Calculated properties

Crystal  Space group  System  Functional  Remark  Result  observed
rock-salt InP  Fm-3m  +2.4% uniaxial strain along [110], other dimensions held  HSE06  -  DOS near EF (about ±0.2 eV) 0.430 states/eV per atom; average vF 8.063 10⁵ m/s; E_strained − E_unstrained 4.111 meV per atom; uniaxial stress (tension positive) 3.013 GPa  -
RhIrCr₆  No. 200  -2% biaxial strain in the (001) plane  PBEsol  -  DOS near EF (about ±0.2 eV) 1.473 states/eV per atom; E_strained − E_unstrained 16.78 meV per atom; average in-plane normal stress (+ tensile, − compressive) -11.47 GPa  -
WPbS₂Se₂  No. 164  -  LDA  -  DOS near EF (about ±0.2 eV) 0.370 states/eV per atom  -
Mn₃BeTe₄  No. 115  -  PBEsol+SOC  not the ground state  DOS near EF (about ±0.2 eV) 0.347 states/eV per atom; max. atomic spin moment ms 4.311 μ_B; magnitude of the largest atomic orbital magnetic moment 0.025 μ_B  -
HfWMn4  F-43m  +3% uniaxial strain along [111]  r2SCAN  doubtful: the average over energy may be far from the value at the Fermi level itself, and can even change the other way  DOS near EF (about ±0.2 eV) 1.472 states/eV per atom  -
B11 AuTi  -  +3% biaxial strain in the (110) plane  WC  -  DOS near EF (about ±0.2 eV) 0.553 states/eV per atom; average vF 3.951 10⁵ m/s  -
Cr₅Ta₃  No. 65  +3% uniaxial strain along [010]  PBEsol  -  DOS near EF (about ±0.2 eV) 0.677 states/eV per atom; E_strained − E_unstrained 7.377 meV per atom; uniaxial stress (tension positive) 5.820 GPa  -
Sn2PSe2  R-3m  +0.8% uniaxial strain along [11-20]  vdW-DF-cx  -  DOS near EF (about ±0.2 eV) 0.231 states/eV per atom  -
PdCo4  I4/m  -  BEEF-vdW  -  DOS near EF (about ±0.2 eV) 1.014 states/eV per atom; spin polarisation near the Fermi level -73.78 %; max. atomic spin moment ms 1.713 μ_B  -
AlFe₇  No. 225  -  r2SCAN  -  DOS near EF (about ±0.2 eV) 0.608 states/eV per atom; spin polarisation near the Fermi level -62.86 %; max. atomic spin moment ms 2.941 μ_B  -
Heusler MnCo2Si  Fm-3m  +1.6% biaxial strain in the (001) plane  PBEsol  -  DOS near EF (about ±0.2 eV) 0.311 states/eV per atom; average vF 5.027 10⁵ m/s; spin polarisation near the Fermi level 96.77 %; max. atomic spin moment ms 2.949 μ_B; E_strained − E_unstrained 5.163 meV per atom; average in-plane normal stress (+ tensile, − compressive) 5.021 GPa  unstrained MnCo2Si (L21, Fm-3m): ordered moment = 3.6 μB (for Mn)
Al₅Cr₂V₂  No. 71  +2% biaxial strain in the (001) plane  PBEsol  -  DOS near EF (about ±0.2 eV) 0.763 states/eV per atom; spin polarisation near the Fermi level -3.69 %; max. atomic spin moment ms 1.293 μ_B; E_strained − E_unstrained 8.975 meV per atom; average in-plane normal stress (+ tensile, − compressive) 5.146 GPa  -